Simulation summary

Within ωB97M-V//ωB97X-D3(BJ), dissociative electron capture by gaseous MnO3Cl to give MnO3⁻ and atomic chlorine (remark: not checked against measurements; unsure, as CCSD(T) disagrees; the double hybrid and the other functionals disagree) is found to have a thermochemical threshold energy at 0 K of -1.69 eV.
the gas-phase dissociative electron attachment e⁻ + ZnEtCl → ZnCl + C2H5⁻ was studied in PBE0-D3(BJ)//ωB97X-D3(BJ) (remark: not checked against measurements), where its thermochemical threshold energy at 0 K equals 3.21 eV.
the gas-phase ion-pair formation e⁻ + SiMe3(OEt) → SiMe2(OEt)⁺ + CH3⁻ + e⁻ was studied in ωB97M-V//ωB97X-D3(BJ) (remark: not checked against measurements), where its thermochemical threshold energy at 0 K equals 9.76 eV.
Within r2SCAN-D4//ωB97X-D3(BJ), the gas-phase dissociative electron attachment e⁻ + InEt2(hmds) → InEt(hmds)⁻ + C2H5 (hmds: bis(trimethylsilyl)amido) (remark: not checked against measurements) is found to have a thermochemical threshold energy at 0 K of 0.35 eV.
Within B2GP-PLYP-D3(BJ)//ωB97X-D3(BJ), the gas-phase dissociative electron attachment e⁻ + Zr(vinyl)(OMe)3 → Zr(OMe)3⁻ + C2H3 (remark: not checked against measurements) is found to have a thermochemical threshold energy at 0 K of 3.17 eV.
Within r2SCAN-D4//ωB97X-D3(BJ), the gas-phase dissociative electron attachment e⁻ + Mo(NtBu)2Me → Mo(NtBu)2 + CH3⁻ (remark: not checked against measurements; a ground state's spin is unsure) is found to have a thermochemical threshold energy at 0 K of 2.94 eV.
Within B2GP-PLYP-D3(BJ)//ωB97X-D3(BJ), the gas-phase dissociative ionization e⁻ + EtNH2 → CH3CHNH2 + H⁺ + 2 e⁻ (parent molecule: ethylamine) (remark: this method's mean absolute error is over its lab check's limit) is found to have a thermochemical threshold energy at 0 K of 17.35 eV.
Within B2GP-PLYP-D3(BJ)//ωB97X-D3(BJ), the gas-phase dissociative ionization e⁻ + CuCp(NCMe) → CuCp + MeCN⁺ + 2 e⁻ (NCMe: acetonitrile) (remark: not checked against measurements) is found to have a thermochemical threshold energy at 0 K of 13.69 eV.
the gas-phase ion-pair formation e⁻ + SiHMeCl → SiHCl⁻ + CH3⁺ + e⁻ was studied in CCSD(T)//ωB97X-D3(BJ) (remark: not checked against measurements), where its thermochemical threshold energy at 0 K equals 11.09 eV.
Within r2SCAN-D4//ωB97X-D3(BJ), the gas-phase dissociative ionization e⁻ + HfEtCl3 → HfEtCl2 + Cl⁺ + 2 e⁻ (remark: not checked against measurements) is found to have a thermochemical threshold energy at 0 K of 18.48 eV.
the neutral Cl loss channel in DEA to gaseous SiCl2(OH2) leaving SiCl(OH2)⁻ as a loosely bound complex was studied in CCSD(T)//ωB97X-D3(BJ) (remark: not checked against measurements), where its thermochemical threshold energy at 0 K equals 3.19 eV.
the Cl⁻ + CuF⁺ ion-pair channel of gas-phase CuFCl under electron impact was studied in r2SCAN-D4//ωB97X-D3(BJ) (remark: not checked against measurements; an electronic state is unsure), where its thermochemical threshold energy at 0 K equals 10.09 eV.
the gas-phase ion-pair formation e⁻ + CHCl=CHCl → CHClCH⁺ (rearranged) + Cl⁻ + e⁻ (parent molecule: (Z)-1,2-dichloroethylene) was studied in PBE0-D3(BJ)//ωB97X-D3(BJ) (remark: not checked against measurements), where its thermochemical threshold energy at 0 K equals 8.51 eV.
Within r2SCAN-D4//ωB97X-D3(BJ), the gas-phase dissociative electron attachment e⁻ + Rh(Me-amd)(C2H4)2 → Rh(C2H4)2 + Me-amd⁻ (Me-amd: N,N'-dimethylacetamidinato) (remark: not checked against measurements) is found to have a thermochemical threshold energy at 0 K of 1.72 eV.
Within B2GP-PLYP-D3(BJ)//ωB97X-D3(BJ), the gas-phase ion-pair formation e⁻ + MoCp(allyl) → Mo(allyl)⁺ + Cp⁻ + e⁻ (remark: not checked against measurements; a ground state's spin is unsure) is found to have a thermochemical threshold energy at 0 K of 8.63 eV.
Within PBE0-D3(BJ)//ωB97X-D3(BJ), the gas-phase dissociative electron attachment e⁻ + MoCp2(NH2)2 → MoCp2(NH2)⁻ + NH2 (remark: not checked against measurements) is found to have a thermochemical threshold energy at 0 K of 1.45 eV.